| crystal | symmetry | case | functional | remark | result |
|---|---|---|---|---|---|
| Ga4As2PSb | #82 | - | GGA-PBEsol | - | formation energy per atom -0.3 eV per atom |
| ordered In0.25Ga0.5Al0.25 | #123 | - | r²SCAN | without LO-TO splitting | maximum zone-center phonon frequency (no LO-TO splitting) 193 1/cm |
| Ti3Mg2 | #166 | (0001) biaxial strain, ε = -1.6% | EAM (force field) | without LO-TO splitting | maximum zone-center phonon frequency (no LO-TO splitting) 341 1/cm |
| CsYCdI6 | #149 | - | PBE0-1/3 | without LO-TO splitting | maximum zone-center phonon frequency (no LO-TO splitting) 174 1/cm |
| SnB2O3F2 | P31m | - | SevenNet-l3i5 (machine-learned potential) | doubtful: it includes the strain energy of another functional's geometry | formation energy per atom -2.4 eV per atom |
| Na2PbGeSe4 | #8 | - | GGA-PBEsol | - | volume 24 A^3/atom |
| LiAgCu | #44 | - | HSE | - | lowest zone-centre optic mode frequency (negative when imaginary) 98.52 1/cm |
| Ga2CS | #122 | (100) biaxial strain, ε = -3.6% | GGA-PBEsol | without LO-TO splitting | maximum zone-center phonon frequency (no LO-TO splitting) 720 1/cm |
| SrCoRuGe2 | #119 | - | MACE-MPA-0 (machine-learned potential) | - | polycrystalline shear modulus in the Voigt-Reuss-Hill approximation 45.02 GPa; polycrystalline Young's modulus (Hill) 113.0 GPa; elastic tensor component C11 142.7 GPa; elastic tensor component C12 48.57 GPa; elastic tensor component C13 53.85 GPa; elastic tensor component C33 101.1 GPa |
| GaBiCl6 | #149 | - | HSE06+D3 | - | lowest zone-centre optic mode frequency (negative when imaginary) 23.59 1/cm |
| HfTiN2O | I4mm | +1.6% biaxial strain in the (110) plane, other dimensions held | GGA-PBEsol | without LO-TO splitting | maximum zone-center phonon frequency (no LO-TO splitting) 758 1/cm |
| Al3PAs2 | #119 | under 1 GPa pressure | r²SCAN | - | lowest zone-centre optic mode frequency (negative when imaginary) 99.17 1/cm; κl,avg (300 K) 59.84 W m⁻¹ K⁻¹; lattice thermal conductivity κ⊥ (normal to c) at 300 K 65.71 W m⁻¹ K⁻¹; orientation-averaged phonon thermal conductivity at 300 K for isotopically pure material 59.84 W m⁻¹ K⁻¹ |
| ordered GaTe0.5S0.5 | #186 | (0001) in-plane biaxial strain of +2.4%, no out-of-plane cell relaxation | r²SCAN+D4 | - | E_strain 9.595 meV per atom; average in-plane stress (tensile positive) 2.541 GPa |
| Cs2KSc3Te6 | #12 | - | r²SCAN | - | static dielectric constant κ 15 |
| Ti2TaSn | #123 | - | HSE | - | elastic tensor component C13 98.79 GPa; elastic tensor component C33 243.0 GPa; elastic tensor component C44 94.39 GPa; VRH Poisson's ratio 0.301; polycrystalline longitudinal elastic wave velocity vl 5.057 km/s; polycrystalline shear wave velocity 2.698 km/s |
| GaBNP | #26 | - | HSE12 | - | calculated minimum direct energy gap 1.745 eV |